First-principles data

[r2SCAN+rVV10] monolayer α-In2Se3 (octahedral In down) on Cr(100) (remark: the sheet didn't stay whole): ideal work of separation (unrelaxed) = 6.13 J/m2, interlayer distance = 1.51 Å, contact work function = 4.17 eV, vacuum level with the sheet relative to that without it = 0.259 eV
[r2SCAN+rVV10] La10Si8O3(10-10) [P6/mmm]/gold(100) [Fm-3m] interface, lattice match 2: ideal work of separation = 2.73 J/m2, smallest cross-interface atomic separation = 2.44 Å, contact potential = -2.12 eV
[r²SCAN] SiO2/HfO2 (amorphous, oxide dipole layer with Ta/Y = 50/50) (remark: a learned potential made the glass): thickness increase = 2.94 Å, per-cation energy referenced to the corresponding crystalline oxide = -0.049 eV
[r²SCAN] SiO2/HfO2 (amorphous, dipole layer: Rb oxide) (remark: a learned potential made the glass): Vth change = -2.17 V, thickness increase = 2.87 Å, per-cation energy referenced to the corresponding crystalline oxide = -1.72 eV
[r2SCAN+rVV10] two-layer La2PI2 slab (remark: this method failed a lab check: normal stiffness): interlayer normal stiffness = 33.9 GPa/nm
[r2SCAN+rVV10] P63/mmc V2GaC(0001) on P-4m2 HgCdTe2(100) [zincblende (110)]: smallest cross-interface atomic separation = 2.62 Å, interface dipole Δ = 0.566 eV
[r²SCAN] (116)-oriented PrPd2Si2 surface [I4/mmm]: work function φ = 3.84 eV
[r2SCAN+rVV10 with HSE06 band edges] cadmium sulfide (110) [F-43m] on top of InGaO3(11-20) [P63/mmc]: valence band offset Ev(CdS) − Ev(InGaO3) = 1.60 eV, conduction band offset Ec(CdS) − Ec(InGaO3) = 0.414 eV
[HSE06 + SOC] interface of InxAl1−xSb (x = 0.3125) with In0.4375Al0.3125Ga0.25As0.0625Sb0.9375, (001) orientation, at the in-plane lattice constant of In0.3125Al0.6875Sb: conduction band offset Ec(In0.4375Al0.3125Ga0.25As0.0625Sb0.9375) − Ec(In0.3125Al0.6875Sb) = -0.524 eV, valence band offset Ev(In0.3125Al0.6875Sb) − Ev(In0.4375Al0.3125Ga0.25As0.0625Sb0.9375) = -0.135 eV, calculated Eg(In0.3125Al0.6875Sb) = 1.34 eV, calculated Eg(In0.4375Al0.3125Ga0.25As0.0625Sb0.9375) = 0.684 eV
[r2SCAN+rVV10] Fm-3m Pd(111) on Pm-3m Pd3Sn(111): ideal work of separation = 3.55 J/m2, smallest cross-interface atomic separation = 2.74 Å, contact potential = 0.528 eV
[r2SCAN+rVV10] titanium nitride (100) [Fm-3m]/SmSI(0001) [R-3m] interface: smallest cross-interface atomic separation = 3.26 Å, interface dipole Δ = -0.938 eV
[r2SCAN+rVV10] Pm-3m TbHg(100) on I4/mmm NbGa3(112): ideal work of separation = 2.93 J/m2, smallest cross-interface atomic separation = 2.82 Å, contact potential = -1.01 eV